Zn3FeS4 (I-42m) was studied in PBEsol, where its magnetic moment equals 0.50 μB per atom.
Within BLYP, TaIrCo₄ (F4̄3m) is found to have a magnetic moment of 0.83 μB per atom.
Within HSE06, MnMoAs₂ (Pmn2₁) (spin-parallel state) is found to have a magnetic moment of 0.77 μB per atom.
Ti₂CoCu (P4/mmm) was studied in r2SCAN+rVV10 (remark: doubtful), where its magnetic moment equals 0.01 μB per atom.
RbMnSb (P4/nmm) was studied in PBEsol, where its magnetic moment equals 0.00 μB per atom.
Within MGGAC, Mo₂VSe₆ (C2/m) is found to have a magnetic moment of 0.09 μB per atom.
Within OFR2, IrCo₃Ag₃Cu (P4̄m2) is found to have a magnetic moment of 0.80 μB per atom.
Fe₃Co₂Ga₃ (R3m) (external pressure of 3 GPa) was studied in optPBE-vdW, where its magnetic moment equals 0.55 μB per atom.